Calculated properties

amorphous In-Ga-Zn oxide (In:Ga:Zn = 2:2:1), O atom (bonded to 2 In, 1 Ga and 1 Zn; 2.36 Å from the defect) at interstitial H (charge +1; as a hydroxyl; nearest metals Zn at 2.3 Å, In at 2.5 Å, Zn at 2.6 Å, In at 2.6 Å and In at 2.8 Å) by LAK on r2SCAN geometries (remark: such values missed their lab check; a learned potential made the glass) → quadrupole coupling C_Q of ¹⁷O 1.37 MHz
ordered Hf₀.₅Zr₀.₅O₂ (Pc), oxygen interstitial, ordered alloy, lowest-energy configuration for each charge state by HSE (remark: not checked against measurements) → relaxation volume (charge -2, Fermi level at the valence band top) 7.0 Å³, relaxation volume (charge -2, Fermi level at the conduction band bottom) 3.5 Å³, slope of the formation energy with tensile biaxial strain in the (001) plane (charge -2, Fermi level at the valence band top) -3 meV/%, slope of the formation energy with tensile strain under uniaxial stress along [100] (charge -2, Fermi level at the valence band top) 37 meV/%
C₇H₄NO₄⁻ = C₇H₃NO₄²⁻ + H⁺ in water, ligand, in any protonation state: dipicolinate by r2SCAN-D4/SMD//B3LYP-D4 with no outer waters and a literature proton hydration energy (remark: the same calculation in ωB97M-V/SMD missed its lab check; the method's mean absolute error on like measurements is 3.4 log units) → pKa at 25 °C 11.5
germanium diffusion along the Σ5 (310)[001] symmetric tilt grain boundary in fcc gold by r²SCAN (remark: this method missed its lab check; may depend on the cell's width) → segregation energy from its most stable site in bulk Au (negative if bound) -0.64 eV
amorphous In-Ga oxide (In:Ga = 1:2), O atom (bonded to 1 In and 2 Ga; 3.11 Å from the defect) at an O vacancy holding one H (charge +1; as H on metal; the missing O was bonded to 4 Ga; nearest metals Ga at 1.8 Å, Ga at 2.0 Å, Ga at 2.2 Å, Ga at 2.2 Å and Ga at 3.3 Å) by LAK on r2SCAN geometries (remark: such values missed their lab check; a learned potential made the glass) → quadrupole coupling C_Q of ¹⁷O 5.21 MHz
silicon nitride Si-N hydrolysis (aqueous, H₂PO₄⁻-assisted, cluster model Si(NHSiH₃)₂(NH₂)-NH₂), 3 additional explicit water molecules, 1 M etchant, associative mechanism by ωB97M-V/SMD//B3LYP-D4 (remark: this method missed its lab check) → electronic energy of the product complex relative to the separated reactants -136.9 kJ/mol
gaseous MoCl4(NMe2), name: tetrachloro(dimethylamido)molybdenum by ωB97M-V//ωB97X-D3(BJ) (remark: not checked against measurements) → vertical ionization energy 8.79 eV, adiabatic ionization energy 8.53 eV, vertical electron affinity 3.46 eV, adiabatic electron affinity 3.76 eV, anion vertical detachment energy 3.93 eV
GaN (gallium mononitride), substitutional arsenic on the nitrogen site next to a vacancy on the gallium sublattice, overall spin moment 1 μB when the defect charge is -2, 0 μB when it is -3 by HISS → mass-weighted displacement ΔQ between the charge states (-2/-3) 1.90 amu^½ Å, largest displacement of an atom between the charge states (-2/-3) 0.17 Å
EtCOOH adsorbed on amorphous SiO2 with 2.1 OSiMe3 and 2.1 OH per nm², molecular adsorbate, areal density 0.69 nm⁻² by r2SCAN+rVV10 (remark: not checked against measurements; distant slab atoms move, so it may depend on the cell's size; one small patch, and a learned potential made the glass; the surface is metastable, as it has a lower form; at best metastable, as a reacted form is lower in r2SCAN+rVV10) → adsorption energy (negative if bound) -0.80 eV
the Cu adatom on fcc Cu(110), in a larger cell of 160 sites, ideal cut by r²SCAN (remark: not checked against measurements) → formation energy (against the bulk) 0.30 eV
HCl adsorbed on silicon (100)-(2×1) terminated with one Cl per dimer atom, molecular adsorbate, areal density 0.85 nm⁻² by r2SCAN+rVV10 (remark: not checked against measurements) → adsorption energy (negative if bound) -0.16 eV
clean tungsten (110) surface, reaction MoCl5 → MoCl5* (between the inhibitors) at a full inhibitor layer of ethanol (bound by EtOH → C2H5O* + ½ H2; 6.7 per nm²), cell footprint 1.48 nm² by r2SCAN+rVV10 (remark: not checked against measurements; the inhibitors move aside, over an unknown barrier; the top may be a constrained point on the way into the layer) → transition-state energy (relative to the separated reactants) -0.39 eV
wurtzite GaN co-doped with Zn (33.3% of cation sites) and Ta (16.7% of cation sites), 0 GPa, Ga₂₄Zn₁₆Ta₈N₄₈ quasirandom supercell, single configuration by HSE (remark: not checked against measurements) → lattice constant a 3.274 Å, lattice constant c 5.223 Å
bare Cu2O(111), ordered monolayer of the carboxylic acid C13H10O2 (R-COOH → RCOO* + H*, R = biphenyl-4-yl, H* on a surface anion), 4.84 molecules per nm², 3 per cell by optB88-vdW on rev-vdW-DF2 geometries (remark: this kind of calculation missed its lab check; such changes were mostly too negative; a non-stoichiometric surface may be more stable; not every molecule is bonded to the surface; protons moved, so the layer isn't quite the equation's product; includes a rearrangement of the surface) → change in work function on coating (the step in the vacuum level, with no band bending) -2.02 eV
antipolar Pbca-HfO₂ with 18.8% of the host cations replaced by silicon, 0 GPa, Hf₂₆Si₆O₆₄ quasirandom supercell, single configuration by r2SCAN+rVV10 (remark: not checked against measurements) → calculated band gap (counting any defect levels) 4.39 eV
an isolated pair of neutral K and Hg atoms, lowest electronic state found by scalar-relativistic r2SCAN → energy of the next electron configuration found above the lowest (1.5 Å apart) 0.83 eV, energy of the next electron configuration found above the lowest (1.6 Å apart) 0.65 eV, energy of the next electron configuration found above the lowest (1.8 Å apart) 0.37 eV, energy of the next electron configuration found above the lowest (2 Å apart) 0.17 eV, energy of the next electron configuration found above the lowest (2.4 Å apart) 0.16 eV, energy of the next electron configuration found above the lowest (2.6 Å apart) 0.32 eV
OH adsorbed on Rh(211), 1.07 nm² of surface per periodic cell by optB88-vdW//rev-vdW-DF2 (remark: at best metastable in rev-vdW-DF2) → mean formation energy per adsorbate (9.4 per nm², against H2O(g) and H2(g)) -0.27 eV
polar o-ZrO₂ with 6.25% of the cations replaced by Y and 1.56% of the O sites left vacant as compensation, (001) film, in-plane biaxial strain -1%, a single quasi-random Zr₃₀Y₂O₆₃ configuration by DFT-LDA (remark: not checked against measurements) → mean static permittivity (at fixed strain) 24.5, static permittivity normal to the film (at fixed strain) 28.0, mean optical permittivity 5.40, static permittivity along the long axis a (at fixed strain) 20.4, static permittivity along b (at fixed strain) 25.2, static permittivity along the polar axis c (at fixed strain) 28.0
4H-carborundum, carbon interstitial next to an oxygen interstitial, 4H polytype, charge +1, Cs symmetry, atom: the defect's C, with 2 C and 1 Si as neighbours by r²SCAN → single-atom (Einstein) wavenumber (stiffest axis, with all other atoms held) 1248 cm-1, single-atom (Einstein) wavenumber (middle axis, with all other atoms held) 898 cm-1, single-atom (Einstein) wavenumber (softest axis, with all other atoms held) 317 cm-1
amorphous InGaZnO4 (cooled at 270 K/ps), O atom (neighbours Ga at 1.88 Å (which has 4 O), Ga at 1.89 Å (4 O), Ga at 2.01 Å (4 O); 2.16 Å from the defect) at an O vacancy holding one H (charge +1; as H on metal; the missing O was bonded to 2 In and 2 Ga; nearest metals Ga at 1.8 Å, In at 2.1 Å, Ga at 2.3 Å, In at 2.5 Å and In at 3.6 Å) by r2SCAN ΔSCF (remark: not checked against measurements; a learned potential made the glass; without the cell's charged background, about 0.2 eV higher per unit of positive charge) → core-level O 1s binding-energy shift (relative to its element's mean in the defect-free film) 0.72 eV
Ti₂CN (I4₁/amd), substitutional silver on the nitrogen site, ordered alloy by r²SCAN → Bader charge of Ag -0.63 e, magnetic moment of Ag 0.0 μB, relaxation volume 16.5 Å³, shortest Ag-Ti distance 2.41 Å, shortest Ag-C distance 3.02 Å, shortest Ag-N distance 3.04 Å
CH₃OH adsorbate on TaSi₂(101̄2), Si-terminated by detailed balance with unit sticking on r2SCAN+rVV10//rev-vdW-DF2 (remark: the same calculation in rev-vdW-DF2 missed its lab check on binding energies) → log10 of the desorption rate constant in s⁻¹ (200 °C) 9.9, log10 of the desorption rate constant in s⁻¹ (300 °C) 11.0, log10 of the desorption rate constant in s⁻¹ (400 °C) 11.7
wurtzite AlN with Zn on 16.7% of the cation sites and Hf on 16.7% of the cation sites, (0001) film at 0% biaxial strain, one quasi-random Al32Zn8Hf8N48 cell, single domain by r²SCAN (remark: the same calculation in r2SCAN+rVV10 missed its lab check) → piezoelectric constant d33,f of a clamped film (along its normal) 7.65 pm/V
Co(CH3C(CH2)CH3)Cl adsorbed on Al/Co-terminated CoAl(110) by rev-vdW-DF2 → net Bader charge on the adsorbate -1.09 e, work function change on adsorption (one adsorbate per 0.91 nm²) -0.57 eV, highest harmonic wavenumber of the adsorbate 3018 cm-1